First-principles data

DD-PBE0 on HSE06 geometries run on theta-Al₂O₃ [C2/m, #12], vacancy on the O sublattice adjacent to a vacancy on the O sublattice, charge +1, spin 1/2, on the O site with 3 Al at a mean 1.83 Å and the O site with 3 Al at a mean 1.79 Å, about C1 symmetry, nucleus: Al with 5 O at 1.84 to 1.96 Å, 3.48 Å from the atom with the most spin (remark: this charge is never the stable one; the isotropic part lacks core polarization) finished: isotropic hyperfine parameter a for ²⁷Al = 63.5 MHz, ²⁷Al anisotropic hyperfine constant b (A∥ = a + 2b) = 7.18 MHz
PBEsol on HSE06 geometries run on wurtzite AlN, Li substituting for Al adjacent to O substituting for N, charge +1, spin 1, about Cs symmetry, nucleus: Al with 4 N at 1.87 to 1.89 Å, 1.89 Å from the atom with the most spin, mean of 2 alike, the higher in isotropic coupling's size of 2 such (remark: the isotropic part lacks core polarization) finished: isotropic hyperfine parameter a for ²⁷Al = -10.3 MHz, ²⁷Al anisotropic hyperfine constant b (A∥ = a + 2b) = 0.29 MHz